[r²SCAN+U] BaCr3La3O12Ti [#13]: conduction-band effective mass = 3.90 m0